First-principles data

We ran r2SCAN+D3(BJ) on C14H12Br4 in P-1 and found that its electron effective mass is 1.03 m_e.
We ran r²SCAN on a freestanding sheet of BiSb3SeTe5 and found that its electron effective mass is 0.12 m_e.
We ran r2SCAN+D3(BJ) on C7H3IN4 in P21 (at 1.5 GPa) (remark: doubtful) and found that its electron effective mass is 4.47 m_e.
We ran PBEsol+D3(BJ) on C8H5ClN4 in P-1 (external pressure of 4.5 GPa) and found that its electron effective mass is 1.15 m_e.
We ran HSE06 on LuSb2O4Cl in P4/mmm and found that its electron effective mass is 0.28 m_e.
We ran WC on Mn2RuC6As6 in P-31m (remark: not the ground state) and found that its electron effective mass is 0.55 m_e.
When WS2 in P-6m2 is calculated with LDA+SOC, the electron effective mass is 0.56 m_e.
When β-FeSi2 (biaxially strained by +1.5% in the (100) plane) is calculated with HSE06, the electron effective mass is 2.81 m_e.
We ran HSE06+D3 on bromoform (CHBr3) in P63 and found that its electron effective mass is 1.73 m_e.
We ran r²SCAN on Cd3MgS2Te2 in Pmm2 (+0.8% biaxial strain in the (100) plane) and found that its electron effective mass is 0.14 m_e.
When vacancy-ordered double perovskite Rb2SeBr6 (external pressure of 4 GPa) is calculated with PBEsol, the electron effective mass is 0.23 m_e.
When BeHg2SeTe2 in Imm2 is calculated with HSE06, the electron effective mass is 0.08 m_e.
When Rb3AsS4 in I-43m is calculated with PBEsol, the electron effective mass is 0.80 m_e.
We ran mTASK on zinc-blende GaN in F-43m (+0.8% uniaxial strain along [110]) and found that its electron effective mass is 0.17 m_e. Experiment gives unstrained GaN (zincblende, F-43m) an electron mass of 0.15 m_e (band edge).
We ran r²SCAN on LaY2In3Se6 in C2/c (remark: doubtful) and found that its electron effective mass is 0.85 m_e.
When NaYAg2Cl6 in R3 (external pressure of 6 GPa) is calculated with HSE06, the electron effective mass is 0.43 m_e.
We ran HSE06 on Cs2TaOBr5 in I4mm (on the lattice of Cs2TaOCl5) and found that its electron effective mass is 1.06 m_e.
When SrCuSeF in P4/nmm (+0.75% biaxial strain in the (001) plane) is calculated with r²SCAN, the electron effective mass is 0.28 m_e.
When Hf2ZrTiO8 in P-42m (under biaxial strain of +1% in the (001) plane, other dimensions fixed) is calculated with PBEsol (remark: doubtful), the electron effective mass is 2.62 m_e.
When Cs2Te3 in Cmc2_1 (ε_[100] = -1%, uniaxial) is calculated with AM05, the electron effective mass is 0.48 m_e.
We ran rSCAN on NaHgN3O6 in R3 and found that its electron effective mass is 0.44 m_e.
When InAl5P2As4 in P3m1 (external pressure of 0.5 GPa) is calculated with HSE06, the electron effective mass is 0.33 m_e.
We ran r2SCAN+D3(BJ) on AuCl3 in P2_1/c (biaxially strained by +3% in the (001) plane) and found that its electron effective mass is 2.09 m_e.
We ran HSE06+D3 on C16H4Br4N4 in P-1 (under biaxial strain of +3.6% in the (100) plane, other dimensions fixed) and found that its electron effective mass is 3.52 m_e.
When As2S3 in Pnma is calculated with r2SCAN+D3(BJ), the electron effective mass is 0.36 m_e.
We ran HSE06 on chalcopyrite MgGeAs2 (biaxially strained by +1.2% in the (100) plane) and found that its electron effective mass is 0.10 m_e.
When C3H5N3O8 in Cmc2_1 (biaxially strained by -1.5% in the (001) plane) is calculated with LDA (remark: doubtful), the electron effective mass is 6.63 m_e.
When NaScAg2Cl6 in R3 (at 6 GPa) is calculated with r2SCAN+rVV10 (remark: doubtful), the electron effective mass is 2.55 m_e.
When Ca2BiTaO6 in Fm-3m is calculated with vdW-DF-cx (remark: doubtful), the electron effective mass is 0.57 m_e.
We ran PBEsol on Sr2ZrTiN4 in P4mm (remark: doubtful) and found that its electron effective mass is 0.27 m_e.
When Li4CdN2 in C2/m (biaxially strained by -2.4% in the (0001) plane) is calculated with r2SCAN+D4 (remark: doubtful), the electron effective mass is 0.61 m_e.
When InB3N4 in Amm2 (biaxially strained by +0.75% in the (010) plane) is calculated with r²SCAN (remark: doubtful: two programs disagree under PBEsol), the electron effective mass is 0.39 m_e.